{"compound": "gas-phase dissociative ionization e⁻ + Ni(OH)(dmap) → Ni(dmap) + OH⁺ + 2 e⁻", "system": "dmap: 1-dimethylamino-2-propoxo", "method": "PBE0-D3(BJ)//ωB97X-D3(BJ)", "remark": "not checked against measurements", "thermodynamic threshold (T = 0 K) [eV]": 17.09}
{"compound": "the gas-phase dissociative electron attachment e⁻ + BCl2(NiPr2) → BCl2 + NiPr2⁻", "method": "B2GP-PLYP-D3(BJ)//ωB97X-D3(BJ)", "remark": "not checked against measurements", "thermodynamic threshold (T = 0 K) [eV]": 4.47}
{"compound": "reaction MoO2Cl2(AsH3)(g) + e⁻ → MoO2Cl2⁻(g) + AsH3(g)", "method": "CCSD(T)//ωB97X-D3(BJ)", "remark": "not checked against measurements; some of this molecule's thresholds have a large triples correction", "thermodynamic threshold (T = 0 K) [eV]": -2.49}
{"compound": "gas-phase dissociative electron attachment e⁻ + Sc(OH)(OiPr)2 → Sc(OiPr)2⁻ + OH", "method": "ωB97M-V//ωB97X-D3(BJ)", "remark": "not checked against measurements", "thermodynamic threshold (T = 0 K) [eV]": 4.70}
{"compound": "gas-phase ion-pair formation e⁻ + CoCp(CO)(NCMe) → CoCp(NCMe)⁻ + CO⁺ + e⁻", "system": "NCMe: acetonitrile", "method": "ωB97M-V//ωB97X-D3(BJ)", "remark": "not checked against measurements; the double hybrid and the other functionals disagree; a ground state's spin is unsure", "thermodynamic threshold (T = 0 K) [eV]": 14.14}
{"compound": "the gas-phase ion-pair formation e⁻ + TaCl4(hfac) → TaCl4⁺ + hfac⁻ + e⁻", "system": "hfac: hexafluoroacetylacetonato", "method": "r2SCAN-D4//ωB97X-D3(BJ)", "remark": "not checked against measurements", "thermodynamic threshold (T = 0 K) [eV]": 7.31}
{"compound": "gas-phase dissociative electron attachment e⁻ + YPhCl2 → YCl2⁻ + Ph", "method": "CCSD(T)//ωB97X-D3(BJ)", "remark": "not checked against measurements", "thermodynamic threshold (T = 0 K) [eV]": 1.88}
{"compound": "gas-phase dissociative ionization e⁻ + As(OH)(OiPr)2 → As(OiPr)2⁺ + OH + 2 e⁻", "method": "B2GP-PLYP-D3(BJ)//ωB97X-D3(BJ)", "remark": "not checked against measurements", "thermodynamic threshold (T = 0 K) [eV]": 10.35}
{"compound": "gas-phase dissociative ionization e⁻ + MoCl(NCMe)2 → MoCl(NCMe)⁺ + MeCN + 2 e⁻", "system": "NCMe: acetonitrile", "method": "CCSD(T)//ωB97X-D3(BJ)", "remark": "not checked against measurements; some of this molecule's thresholds have a large triples correction", "thermodynamic threshold (T = 0 K) [eV]": 8.82}
{"compound": "the gas-phase dissociative electron attachment e⁻ + YEt2(NH2) → YEt2 + NH2⁻", "method": "ωB97M-V//ωB97X-D3(BJ)", "remark": "not checked against measurements", "thermodynamic threshold (T = 0 K) [eV]": 3.69}
{"compound": "gas-phase dissociative electron attachment e⁻ + Sc(iPr)Cl2 → Sc(iPr)Cl + Cl⁻", "method": "PBE0-D3(BJ)//ωB97X-D3(BJ)", "remark": "not checked against measurements", "thermodynamic threshold (T = 0 K) [eV]": 1.78}
{"compound": "gas-phase dissociative ionization e⁻ + MoCl(NCMe)2 → Mo(NCMe)2⁺ (rearranged) + Cl + 2 e⁻", "system": "NCMe: acetonitrile", "method": "ωB97M-V//ωB97X-D3(BJ)", "remark": "not checked against measurements", "thermodynamic threshold (T = 0 K) [eV]": 9.73}